Na4Mg4Sb3P in Cm, monoclinic by HSE03 → theoretical band gap 0.94 eV
HfO2 in P42/nmc, (100) surface, 3.6 Å film by DFT-PBE → theoretical band gap 3.99 eV [experiment: bulk HfO2 (phase not stated): band gap = 5.8 eV]
ZnSiO3 (zinc metasilicate) in C2/m, monoclinic, (100) surface plane, 19.9 Å thick layer by revPBE → theoretical band gap 1.59 eV
orthorhombic zinc germanium dinitride in Pna2_1, orthorhombic by HSE06@PBE → theoretical band gap 3.17 eV [experiment: band gap = 3.4 eV (direct)]
AlInGa2O6 in R3, rhombohedral by GW (G0W0@PBE) → theoretical band gap 4.01 eV
ZnI2 in P42/nmc, sheet, 1 layer by SCAN → theoretical band gap 3.26 eV [experiment: bulk ZnI2 (I41/acd): band gap = 4.75 eV]
(110) NaCl-type baria surface, 11.7 Å thick layer by AM05 (remark: doubtful) → theoretical band gap 2.40 eV [experiment: bulk BaO (rocksalt, Fm-3m): band gap = 4.0 eV]
(001) NiAl5 surface in P2/m, monoclinic, 19.4 Å thick layer by DFT-r2SCAN → theoretical band gap 0.00 eV
TiSnS4 in P2/m, sheet, 1 layer by vdW-DF-cx → theoretical band gap 0.00 eV
BaSrTe2O6 in Pm, monoclinic by DFT-HSE06 → theoretical band gap 3.07 eV
rock-salt InN in Fm-3m by revPBE (remark: doubtful: so small a gap may close between the k-points) → theoretical band gap 0.06 eV [experiment: InN (phase not stated): band gap = 0.7 eV (typical value)]
TaNb3Ru4 in Cmmm by RPBE → theoretical band gap 0.00 eV